1. IrBaK2O4 (No. 119): DFT-HSE06 lattice constant a 6.327 Å, lattice constant c 7.105 Å, density 5.509 g/cm³, mean distance to the nearest neighbour 2.230 Å, shortest distance from Ba to its first shell of neighbours 2.876 Å, longest distance from Ba to its first shell of neighbours 2.876 Å